Calculated properties

rev-vdW-DF2 run on H adatom on a freestanding 2H-WTe2 monolayer (remark: the same atoms are lower as another defect; not checked against measurements) finished: binding energy of the free neutral atom to the sheet (positive if bound) = 0.75 eV
rev-vdW-DF2 run on intralayer Mo interstitial in freestanding monolayer 2H-MoS2 under 2% biaxial compressive strain (remark: the same atoms are lower as another defect; not checked against measurements) finished: binding energy of the free neutral atom to the sheet (positive if bound) = 1.82 eV
r2SCAN+rVV10 run on interstitial titanium within the layer of free-standing single-layer 2H-WSe2 (remark: the same atoms are lower as another defect; not checked against measurements) finished: binding energy of the free neutral atom to the sheet (positive if bound) = 1.75 eV
rev-vdW-DF2 run on K adatom on a freestanding 2H-MoTe2 monolayer (remark: depends on the cell's size; a carrier spreads over the cell; not checked against measurements) finished: binding energy of the free neutral atom to the sheet (positive if bound) = 1.33 eV
rev-vdW-DF2 run on intralayer interstitial S_i in free-standing Janus 2H MoSSe monolayer (remark: the same atoms are lower as another defect; not checked against measurements) finished: binding energy of the free neutral atom to the sheet (positive if bound) = -1.52 eV
rev-vdW-DF2 run on Cl_ad on free-standing puckered single-layer SnS (remark: not checked against measurements) finished: binding energy of the free neutral atom to the sheet (positive if bound) = 2.32 eV
r2SCAN+rVV10 run on substrate-free 1L 1T-PtSe2 containing an intralayer Ni interstitial (remark: not checked against measurements) finished: binding energy of the free neutral atom to the sheet (positive if bound) = 2.84 eV
rev-vdW-DF2 run on adatom of Pd on free-standing pentagonal monolayer PdS2 (remark: not checked against measurements) finished: binding energy of the free neutral atom to the sheet (positive if bound) = 2.43 eV
hybrid DFT (HSE06) run on Au_ad on the Se-terminated surface of free-standing monolayer WSSe (Janus 2H) (remark: not checked against measurements) finished: binding energy of the free neutral atom to the sheet (positive if bound) = 0.39 eV
hybrid DFT (HSE06) run on H adatom on a freestanding 2H-MoSe2 monolayer (remark: the same atoms are lower as another defect; not checked against measurements) finished: binding energy of the free neutral atom to the sheet (positive if bound) = 0.52 eV
rev-vdW-DF2 run on interstitial Fe inside the layer in free-standing monolayer 2H-WS2 (remark: the same atoms are lower as another defect; not checked against measurements) finished: binding energy of the free neutral atom to the sheet (positive if bound) = -0.54 eV
r2SCAN+rVV10 run on K adsorbed on free-standing single-layer InSe (remark: depends on the cell's size; not checked against measurements) finished: binding energy of the free neutral atom to the sheet (positive if bound) = 1.94 eV
hybrid DFT (HSE06) run on substrate-free 1L 1T-SnS2 containing an intralayer Co interstitial (remark: the same atoms are lower as another defect; not checked against measurements) finished: binding energy of the free neutral atom to the sheet (positive if bound) = 2.00 eV
rev-vdW-DF2 run on interstitial Ga inside the layer in free-standing monolayer GaS (remark: the same atoms are lower as another defect; not checked against measurements) finished: binding energy of the free neutral atom to the sheet (positive if bound) = -0.44 eV
rev-vdW-DF2 run on fluorine adatom defect on an unsupported β-phase antimonene monolayer (remark: not checked against measurements) finished: binding energy of the free neutral atom to the sheet (positive if bound) = 3.44 eV
rev-vdW-DF2 run on Sn adsorbed on free-standing single-layer SnO (remark: not checked against measurements) finished: binding energy of the free neutral atom to the sheet (positive if bound) = 1.40 eV